Ca<sub>2</sub>GeSiN<sub>4</sub> in I-4, B<sub>Si</sub> center, 1 of 4 replaced / HSE06 / calculated largest gap near E<sub>F</sub>: 4.036 eV / calculated occupied-unoccupied gap: 0.217 eV / cell spin magnetic moment: 1 μ_B / maximum local spin moment: 0.143 μ_B
Cr<sub>3</sub>InMg<sub>2</sub>S<sub>8</sub> in R-3m / r2SCAN+rVV10 (remark: not the ground state) / calculated largest gap near E<sub>F</sub>: 1.378 eV / calculated occupied-unoccupied gap: 1.378 eV